DFT results

hybrid DFT (HSE06) run on Rb2Mn3O4 (space group C2/c), (20-1) surface, ending in O over MnO, from the bulk band edges finished: ionisation energy = 3.4 eV
DFT (r2SCAN) run on Ba2Zr7O16 (space group R-3), (10-11) surface, ending in Zr over O, from the bulk band edges finished: ionisation energy = 5.0 eV
DFT (r2SCAN) run on monoclinic Cu₁₀Hg₃Zn₂Sn₅S₂₀ (space group C2, #5), (0 0 1) facet, top layer half a plane of Hg, then S, Cu, S, Sn, S, Cu, S, Hg, S, Cu, S, Sn and S, from the bulk band edges finished: ionisation energy = 5.0 eV
r2SCAN+U run on rhombohedral CaMn(CO₃)₂ (space group R3̄, #148), (0001) facet, top layer half a plane of Mn, then CO₃, from the bulk band edges finished: ionisation energy = 5.2 eV